First-principles data

Crystal & Symmetry & System & Functional & Remark & Shortest K–Se separation, defect charge +1 [angstrom] \\
\hline
As2Se3 & #12 & potassium at an interstitial site & HSE06 & this charge state isn't settled & 2.94 \\